Computed values

Task: estimate the TASK on r2SCAN geometries result for Be-substituted GaP (F-43m, 3.12% Be occupancy on the Ga site, 7.7×10²⁰ cm⁻³) (periodically doped with neutral impurities, r2SCAN cell parameters from before doping, excluding SOC) (remark: the same calculation in HSE06 missed its lab check).
Answer: Drude effective mass for an equal density of holes in the rigid bands of the undoped host 0.436 m₀ and rigid-band unscreened plasma energy of the pristine host at equal hole density 1.56 eV